| Compound | Space group | Functional | Result |
|---|---|---|---|
| Li2CrF6 | P21/c | r2SCAN+U | mean combined spin moment of each Cr atom and the polarization it induces 2 μ_B |
| Ca₂AgZnF₈ | P-1, #2 | r2SCAN meta-GGA | mean combined spin moment of each Ag atom and the polarization it induces 1 μ_B |
| EuSi₂ | I4₁/amd, #141 | r2SCAN+U | mean combined spin moment of each Eu atom and the polarization it induces 6.99 μ_B |
| GaHfMoO₆ | P4₂nm, #102 | r2SCAN+U | mean combined spin moment of each Mo atom and the polarization it induces 1 μ_B |
| CoGa₂S₄ | I-42m, #121 | r2SCAN meta-GGA | mean combined spin moment of each Co atom and the polarization it induces 3 μ_B |
| Ba2TiVS6 | P-3m1 | r2SCAN meta-GGA | mean combined spin moment of each V atom and the polarization it induces 0.63 μ_B |
| SrEuSi₂N₄ | I-4, #82 | r2SCAN+U | mean combined spin moment of each Eu atom and the polarization it induces 7 μ_B |
| Sr₂MnSbO₆ | I4/m, #87 | r2SCAN+U | mean combined spin moment of each Mn atom and the polarization it induces 4 μ_B |
| BaNb(PO4)2 | C2/m | r2SCAN meta-GGA | mean combined spin moment of each Nb atom and the polarization it induces 1 μ_B |
| blödite-type Na₂Ni(SO₄)₂·4H₂O | - | r2SCAN+U | mean combined spin moment of each Ni atom and the polarization it induces 2 μ_B |
| CrSiS3 | R-3 | r2SCAN meta-GGA | mean combined spin moment of each Cr atom and the polarization it induces 2.9 μ_B |
| La₄SiBi₂ | I-42d, #122 | r2SCAN meta-GGA | mean combined spin moment of each La atom and the polarization it induces 0.40 μ_B |